Simulation summary

## Ca3Si5Ge (R3)
GGA-PBE results
density of states N(E) averaged over approximately E_F ± 0.4 eV: 0.177 states/eV per atom
formation energy referenced to the P-3m1 phases of CaGe2 and CaSi2: 6.446 meV atom⁻¹